compound	system	functional	IAO partial charge of Hf [e]	intrinsic atomic orbital charge on the phthalate ligand [e]	average intrinsic atomic orbital (IAO) charge per coordinated water molecule [e]	mean IAO partial charge on the OH ligands [e]	maximum hydrogen IAO charge [e]
[Hf(C$_{8}$H$_{4}$O$_{4}$)(OH)$_{2}$(H$_{2}$O)$_{3}$] species in an aqueous medium	distorted pentagonal bipyramidal, singlet, ligand bound by 2 carboxyl O; ligand, in any protonation state: phthalate	ωB97M-V/SMD//B3LYP-D4 with no outer waters	1.72	-1.26	0.17	-0.48	0.437